According to GGA-PBEsol, CSi2O6 (space group C222, No. 21) (at 2 GPa) has an average electron effective mass of 0.55 m0.
At the r2SCAN+rVV10 level, Mn2P2S3Se3 (space group R3, No. 146) shows an average electron effective mass of 0.93 m0.